DFT results

bare non-crystalline Al2O3, surface Al atom (bonded to 3 O, and to Ru of the adsorbate; 0.5 Å below the adsorbate-free surface's top heavy atom) beside intact adsorbed RuCp2, surface coverage 0.90 nm⁻²
functional: HSE06 ΔSCF on r²SCAN+rVV10 geometries
remark: its lab check passed, but had no case like this; one small patch, and a learned potential made the glass; its calibration, in a metal, may not carry over; a bond of the surface opens
Al 2p3/2 core-level binding energy (CLBE, from the surface's pre-adsorption vacuum level, aligned to one measured peak): 80.24 eV

bare Al(111), surface Al atom (bonded to 9 Al, and to Ga of the adsorbate; 0.1 Å above the adsorbate-free surface's top heavy atom; one of 3 alike) beside reacted GaEt3 (split into C4H10Ga (on Al) and C2H5 (on Al)), coverage 0.91 per nm²
functional: PBEsol ΔSCF on r²SCAN+rVV10 geometries
remark: its lab check passed, but had no case like this; other products may be lower
E_B(Al 2p3/2) (E_F = 0, calibrated to one experimental line): 72.63 eV
Al 2p3/2 core-level shift with respect to the substrate line: -0.02 eV

(0001)-oriented AlN with three-quarters of a monolayer of fluorine atoms, referenced to the topmost aluminum layer, surface Al atom (bonded to 3 N and F; 1.8 Å below the adsorbate-free surface's top heavy atom; one of 2 alike) beside intact adsorbed HBr, surface coverage 1.00 nm⁻²
functional: HSE06 ΔSCF on r²SCAN+rVV10 geometries
remark: its lab check passed, but had no case like this; the slab has an unscreened polarization field; the slab's own field lowers the top's lines by roughly 0.55 eV against the substrate's; its calibration, in a metal, may not carry over; at best metastable, as a reacted form is lower; a bond of the surface opens
Al 2p3/2 core-level binding energy (CLBE, from the surface's pre-adsorption vacuum level, aligned to one measured peak): 80.99 eV